r2SCAN+rVV10 run on Rb2SeCl6 in Fm-3m finished: computed minimum direct band gap = 2.82 eV
HSE06 hybrid DFT run on ordered Cs0.5K0.5ClO4 in Pm finished: computed minimum direct band gap = 7.61 eV, crystallographic density D_x = 2.81 g/cm^3, energy above the lowest-energy combination of other phases = 71 meV per atom